First-principles data

Formula	Space group	System	Functional	Remark	Result
Ti3GaC	Cmcm	-2.4% uniaxial strain along [001], other dimensions held	r²SCAN-L	-	mean density of states in a window of roughly ±0.2 eV centred on EF 0.654 states/eV per atom
Mg2Cd3Se2Te3	#44	-	GGA-PBEsol	-	average electron effective mass 0.11 m0
Li4Sr3SnPbN6	#8	-	DFT-LDA	doubtful: it includes the strain energy of another functional's geometry	formation enthalpy -0.5 eV/atom
Hf2GeN	#194	-	TM	-	formation enthalpy -1.3 eV/atom
Ge2Sn4Se5Te	#156	-	TPSS	-	volume 27 Å³/atom
AlInAsBi	#25	lattice parameters set to AlInSbBi values	HSE	-	lowest q = 0 optical phonon frequency ν_opt (minus sign if imaginary) 56.62 cm-1
Ta4ZnC2P	#187	-	HSE	-	lowest q = 0 optical phonon frequency ν_opt (minus sign if imaginary) 77.56 cm-1
Sn2Ge3S2Te3	#8	-1% axial strain in the [100] direction	r²SCAN	-	lowest q = 0 optical phonon frequency ν_opt (minus sign if imaginary) 31.87 cm-1
Mo2TiTe6	#12	-	rVV10	without LO-TO splitting	maximum zone-center phonon frequency (no LO-TO splitting) 254 cm-1
Pb3MgSe4	R-3m	-	GGA-PBEsol	-	formation enthalpy -0.7 eV/atom
SiSn	#166	[0001] axis strained by +1%, remaining dimensions unchanged	r²SCAN	-	mean density of states in a window of roughly ±0.2 eV centred on EF 0.188 states/eV per atom; average band velocity magnitude at EF 4.588 10⁵ m/s
Hf2WAu	#123	-	vdW-DF3-opt2	-	elastic stiffness coefficient c13 133.5 GPa; elastic stiffness coefficient c33 202.0 GPa; elastic stiffness coefficient c44 69.59 GPa; Poisson's ratio (Hill) 0.347; longitudinal wave velocity of the polycrystalline aggregate 3.840 km/s; isotropic aggregate VS 1.858 km/s